Computed values

When GeSb2Se4 (No. 166) is calculated with derived from perturbation theory for the dielectric response (r2SCAN), the largest principal refractive index is 5.23 and the mean Born charge of Ge is 5.15 e.
When RbSb3Se5 (No. 62) is calculated with derived from perturbation theory for the dielectric response (r2SCAN), the largest principal refractive index is 3.88 and the mean Born charge of Sb is 4.80 e.
We ran derived from perturbation theory for the dielectric response (r2SCAN) on Tl2InTaTe4 (No. 121) and found that its largest principal refractive index is 3.35 and its mean Born charge of Tl is 2.30 e.
We ran derived from perturbation theory for the dielectric response (r2SCAN) on TaNCl2 (No. 44) and found that its largest principal refractive index is 2.97 and its largest principal Born charge of Ta is 6.41 e.
When ScICl4 (No. 12) is calculated with derived from perturbation theory for the dielectric response (r2SCAN), the largest principal refractive index is 2.24 and the largest principal Born charge of Sc is 4.79 e.
When PbBi2Po2Te2 (No. 166) is calculated with derived from perturbation theory for the dielectric response (r2SCAN), the largest principal refractive index is 5.85 and the mean Born charge of Bi is 6.80 e.
We ran derived from perturbation theory for the dielectric response (r2SCAN) on KSn2SbTe4 (No. 166) and found that its largest principal refractive index is 5.37 and its mean Born charge of Sb is 7.52 e.
When WOBr3 (No. 12) is calculated with derived from perturbation theory for the dielectric response (r2SCAN), the largest principal refractive index is 2.83 and the largest principal Born charge of W is 11.75 e.
We ran derived from perturbation theory for the dielectric response (r2SCAN) on PbSb2Te4 (No. 166) and found that its largest principal refractive index is 5.92 and its mean Born charge of Pb is 5.73 e.
We ran derived from perturbation theory for the dielectric response (r2SCAN) on BiSeI (No. 62) and found that its largest principal refractive index is 3.41 and its mean Born charge of Bi is 5.12 e.
We ran derived from perturbation theory for the dielectric response (r2SCAN) on 2H-WS2 (P63/mmc) and found that its largest principal refractive index is 3.64 and its mean Born charge of W is -0.39 e.
When MoSe2 (No. 157) is calculated with derived from perturbation theory for the dielectric response (r2SCAN), the largest principal refractive index is 5.37 and the mean Born charge of Mo is 2.34 e.